PBEsol+DMFT run on Co5Al3 (Im-3m) finished: largest lasting moment of a d shell in the paramagnet = 1.519 μB, largest instantaneous moment of a d shell = 1.832 μB, mass enhancement of the quasiparticles = 4.270
PBEsol+DMFT run on Ca2MnSeO6 (I4/m) (remark: not the ground state) finished: largest lasting moment of a d shell in the paramagnet = 3.110 μB, largest instantaneous moment of a d shell = 3.308 μB
PBEsol+DMFT run on HfIrPtNi (Pmmm), using the TiIrPtNi cell parameters finished: largest lasting moment of a d shell in the paramagnet = 0.181 μB, largest instantaneous moment of a d shell = 1.040 μB, mass enhancement of the quasiparticles = 1.322
PBEsol+DMFT run on Ca2CrN2 (C2/m) finished: largest lasting moment of a d shell in the paramagnet = 0.810 μB, largest instantaneous moment of a d shell = 1.947 μB, mass enhancement of the quasiparticles = 1.921
PBEsol+DMFT run on GeMoO4 (I41md) finished: largest lasting moment of a d shell in the paramagnet = 1.701 μB, largest instantaneous moment of a d shell = 2.147 μB
PBEsol+DMFT run on CsCl-type cobalt monosilicide (Pm-3m) finished: largest lasting moment of a d shell in the paramagnet = 0.262 μB, largest instantaneous moment of a d shell = 1.314 μB, mass enhancement of the quasiparticles = 1.443
PBEsol+DMFT run on Zr3TiTa4Si4 (I4mm) finished: largest lasting moment of a d shell in the paramagnet = 0.167 μB, largest instantaneous moment of a d shell = 1.620 μB, mass enhancement of the quasiparticles = 1.039
PBEsol+DMFT run on CoNi2Ga (P4/mmm), -3% uniaxial strain along [001] finished: largest lasting moment of a d shell in the paramagnet = 1.287 μB, largest instantaneous moment of a d shell = 1.710 μB, mass enhancement of the quasiparticles = 3.521
PBEsol+DMFT run on MoV4 (I4/m) finished: largest lasting moment of a d shell in the paramagnet = 0.269 μB, largest instantaneous moment of a d shell = 1.899 μB, mass enhancement of the quasiparticles = 1.292
PBEsol+DMFT run on TaNbC2 (Pmmn) finished: largest lasting moment of a d shell in the paramagnet = 0.040 μB, largest instantaneous moment of a d shell = 1.655 μB, mass enhancement of the quasiparticles = 1.033
PBEsol+DMFT run on Co4Ge (I4/m) finished: largest lasting moment of a d shell in the paramagnet = 0.591 μB, largest instantaneous moment of a d shell = 1.537 μB, mass enhancement of the quasiparticles = 1.995
PBEsol+DMFT run on Ti2SiMoC4 (P3m1) finished: largest lasting moment of a d shell in the paramagnet = 0.198 μB, largest instantaneous moment of a d shell = 1.723 μB, mass enhancement of the quasiparticles = 1.158